Computed values

Q: What does revTPSS give for SnGe [C2/m] (-3.6% biaxial strain in the (010) plane, other dimensions held)?
A: The near-Fermi-level density of states (DOS, window half-width ≈ 0.2 eV) is 0.383 states/eV per atom, the ΔE vs. the undeformed cell is 34.43 meV/atom and the half-trace of the in-plane stress tensor (compression negative) is -7.775 GPa.

Task: estimate the rev-vdW-DF2 result for cubic HgSnBi2 [Fm-3m] (pressure: 4.5 GPa) (remark: doubtful).
Answer: near-Fermi-level density of states (DOS, window half-width ≈ 0.2 eV) 0.632 states/eV per atom and average band velocity magnitude at EF 8.692 10⁵ m/s

Q: What does optB86b-vdW+U+SOC give for orthorhombic CeNiAl2 [Cmcm]?
A: The near-Fermi-level density of states (DOS, window half-width ≈ 0.2 eV) is 2.146 states/eV per atom, the maximum local spin moment is 0.467 μB and the largest absolute orbital contribution to an atom's magnetic moment is 0.592 μB.

Task: estimate the WC result for cubic perovskite barium bismuthate.
Answer: near-Fermi-level density of states (DOS, window half-width ≈ 0.2 eV) 0.165 states/eV per atom